{"formula": "C₈H₁₆FeN₄Na₂O₄S₂", "sg": "P2₁/c, no. 14", "xc": "r2SCAN+rVV10", "bulk modulus [GPa]": 25}
{"formula": "Ni2Cu2Ga", "sg": "C2/m", "xc": "r2SCAN", "bulk modulus [GPa]": 181}